DFT results

| compound | symmetry | method | theoretical minimum direct band gap [eV] | theoretical SOC-corrected band gap [eV] |
|---|---|---|---|---|
| Rb6BrCl2F3 | C2/m | HSE06 hybrid DFT | 5.69 | 5.62 |
| AgRb2CsS2 | Pnnm | HSE06 hybrid DFT | 3.48 | 3.29 |
| ScLaSrO4 | Cmc2_1 | HSE06 hybrid DFT | 5.40 | 5.40 |
| CsPtCuH6 | P312 | r2SCAN meta-GGA | 1.86 | 1.46 |